DFT results

DFT (PBEsol) gives TaMo5N6 [C2/m] (+2.4% uniaxial strain along [010], other dimensions held) a density of states within about 0.4 eV of the Fermi level of 0.445 states/eV per atom, an energy relative to the unstrained cell of 9.740 meV/atom and a uniaxial stress, positive in tension of 13.06 GPa.

DFT (r2SCAN) predicts that H3Cu2O3Cl [R-3m] (+2.4% equibiaxial strain in (10-10), other strain components zero) has a density of states within about 0.4 eV of the Fermi level of 0.365 states/eV per atom, an energy relative to the unstrained cell of 4.497 meV/atom and a mean in-plane stress, positive in tension of 3.213 GPa.